Simulation summary

Fe2PtNi(11-20) surface [R-3m, #166], film thickness 7.8 Å by HSE06 → work function 4.43 eV
D022 TaPd3 [I4/mmm, #139], Ni(Ta) defect, 1/9 substitution by r2SCAN → lattice parameter along the a axis 3.897 angstrom, lattice constant c 7.942 angstrom, average distance from the dopant site to its 12 nearest neighbors 2.774 angstrom, atomic volume change ΔΩ/Ω0 -0.686 %